When Ga-doped rutile TiO2 with 1 Ga replacing Ti and 1 interstitial Li per 8 formula units (lowest arrangement found, stress-free, space group P-1) is calculated with HSE06 on r2SCAN+rVV10 geometries (remark: not checked against measurements), the calculated E_gap is 3.7 eV.
We ran HSE06 on r2SCAN+rVV10 geometries on Zn/Ti co-doped rocksalt AlN with 8.33% Zn and 8.33% Ti on the cation sites (stress-free, one quasi-random Al40Zn4Ti4N48 cell) (remark: this method missed its lab check) and found that its calculated E_gap (counting any defect levels) is 2.5 eV.
We ran r2SCAN+rVV10 on NaCl-type GaN with Er substituting 41.7% of the cations (stress-free, one quasi-random Ga28Er20N48 cell) (remark: the same calculation in HSE06 missed its lab check; 4f levels left out) and found that its calculated E_gap (counting any defect levels) is 1.8 eV.
When Ti-doped tetragonal ZrO2 (P42/nmc) with 12.5% of the cation sites substituted (clamped to the polar phase's (111) plane at 0% biaxial strain, in its own lowest orientation, one quasi-random Zr28Ti4O64 cell) is calculated with r²SCAN (remark: not checked against measurements; the tetragonal cell is distorted, and is tetragonal only on average), the calculated E_gap (counting any defect levels) is 3.6 eV.
We ran r2SCAN+rVV10 on the 180° domain wall on (010) in polar orthorhombic (Pca21) Hf0.5Zr0.5O2 (with the tetragonal pattern kept and the polar layers shifted by half a cell, cations ordered in planes that alternate along c, at -3% biaxial strain across the polar axis) (remark: not checked against measurements) and found that its calculated E_gap (of a single domain, on the supercell's k-mesh) is 4.5 eV, its calculated E_gap (with the walls, on the supercell's k-mesh) is 4.4 eV, its VBM shift relative to a single domain is 0.09 eV and its CBM relative to the single-domain CBM is 0.00 eV.
When the (31-40)-oriented 180° domain wall in InN with the wurtzite structure (an IDB* with a kink every 3½ cells, whose step moves those kinks, at +4% biaxial strain across the polar axis) is calculated with HSE06 on r2SCAN+rVV10 geometries (remark: not checked against measurements; small changes of the gap are unreliable), the calculated E_gap (of a single domain, on the supercell's k-mesh) is 0.5 eV, the calculated E_gap (with the walls, on the supercell's k-mesh) is 0.5 eV, the VBM shift relative to a single domain is 0.00 eV and the CBM relative to the single-domain CBM is 0.01 eV.
We ran HSE06 on r2SCAN+rVV10 geometries on wurtzite Al0.83Sc0.17N with 2.08% Y on the cation sublattice (stress-free, one quasi-random Al39Sc8YN48 cell) (remark: this method missed its lab check) and found that its calculated E_gap (counting any defect levels) is 5.1 eV.
When polar orthorhombic ZrO2 (space group Pca2_1) with 3.12% of the cations replaced by Lu and 3.12% by Ta (stress-free, one quasi-random Zr30LuTaO64 cell) is calculated with HSE06 on r2SCAN+rVV10 geometries (remark: not checked against measurements), the calculated E_gap (counting any defect levels) is 5.2 eV.
We ran r2SCAN+rVV10 on a superlattice of alternating rutile TiO2 and ZrO2 layers in the (110) orientation (1 and 3 cation planes in turn, stress-free, space group Pm) (remark: not checked against measurements) and found that its calculated E_gap is 3.0 eV.
When Te-doped m-ZrO2 (P21/c), 12.5 cat% Te (stress-free, one quasi-random Zr28Te4O64 cell) is calculated with r2SCAN+rVV10 (remark: not checked against measurements), the calculated E_gap (counting any defect levels) is 3.0 eV.
We ran r²SCAN on sphalerite-type AlN with 8.33% Mg occupancy of the cation sites and 8.33% O occupancy of the anion sites (stress-free, one quasi-random Al44Mg4N44O4 cell) (remark: the same calculation in HSE06 missed its lab check) and found that its calculated E_gap (counting any defect levels) is 3.7 eV.
When HfO2:Y (Pca2₁, 6.25% cation-site substitution, 1.56% of O sites vacant for charge balance) (stress-free, one quasi-random Hf30Y2O63 cell, uniform polarization reversal with the polar and spacer layers swapping roles) is calculated with HSE06 on r2SCAN+rVV10 geometries (remark: another path to the same state is lower), the calculated E_gap (at the transition state) is 5.1 eV.
We ran HSE06 on r2SCAN+rVV10 geometries on polar orthorhombic (Pca21) ZrO2 with Y on 6.25% of the cation sites and Nb on 6.25% of the cation sites (stress-free, one quasi-random Zr28Y2Nb2O64 cell, lowest unconstrained path found for polarization reversal in 32 formula units) and found that its calculated E_gap (at the transition state) is 4.9 eV.
We ran LDA on rock salt GaN with Ge on 6.25% of the cation sites and compensating vacancies on 2.08% of the cation sites (stress-free, one quasi-random Ga44Ge3N48 cell) (remark: the same calculation in HSE06 missed its lab check) and found that its calculated E_gap (counting any defect levels) is 0.6 eV.
When polar orthorhombic (Pca21) HfO2 with Sn on 3.12% of the cation sites and uncompensated vacancies on 1.56% of the O sites (stress-free, one quasi-random Hf31SnO63 cell) is calculated with HSE06 (remark: not checked against measurements), the calculated E_gap (counting any defect levels) is 3.8 eV.
We ran DD-PBE0 on r2SCAN+rVV10 geometries on (Y, F) co-doped anatase TiO2 (2 Y_Ti + 2 F_O in 8 f.u.) (lowest arrangement found, stress-free, space group P-1) (remark: not checked against measurements; the anatase cell is partly reconstructed) and found that its calculated E_gap is 4.2 eV.